First-principles data

r2SCAN predicts that alpha-Na2PtO3 in C2/c has a shortest Pt–O distance of 2.06 Å and a shortest Na–O distance of 2.24 Å. r2SCAN predicts that tetragonal Zn₄Ag₃MgLa₂ in P-4m2 has a La 5d contribution to N(E_F) in states per eV per La atom of 1.37, a La 4f contribution to N(E_F) in states per eV per La atom of 0.14, an Ag 4d contribution to N(E_F) in states per eV per Ag atom of 0.051 and a Zn 3d contribution to N(E_F) in states per eV per Zn atom of 0.008. r2SCAN predicts that monoclinic Al₂₃Ni₆Yb₄ in C2/m has an Yb 5d contribution to N(E_F) in states per eV per Yb atom of 0.34, an Yb 4f contribution to N(E_F) in states per eV per Yb atom of 0.83, a Ni 3d contribution to N(E_F) in states per eV per Ni atom of 0.15 and an Al 3p contribution to N(E_F) in states per eV per Al atom of 0.15. r2SCAN gives La4Zr3O12 in P-1 a ∂E_g/∂p of 15.2 meV/GPa, a computed bandgap volume deformation potential α_V of -2.32 eV, a computed derivative of the smallest direct gap with respect to ln V of -2.37 eV and a bulk modulus under hydrostatic loading of 153 GPa. r2SCAN predicts that tetragonal In₃ZnMg₄Ba₂ in P-4m2 has an average Bader charge of Ba of 1.21 e, an average Bader charge of Mg of 1.25 e, an average Bader charge of Zn of -1.15 e and an average Bader charge of In of -2.09 e. HSE06 predicts that GaPo in P-6m2 has a computed E_gap of 0.1 eV. r2SCAN predicts that tetragonal Pt₂PdNi₆ in P4₂/mnm has a saturation magnetic polarisation J_s of 0.62 T and a spin polarisation P(E_F) of -67 %. r2SCAN gives monoclinic MoTaTi in Cm an interband ε_2 at 3 eV of 21 and an interband ε_2 at 5 eV of 16.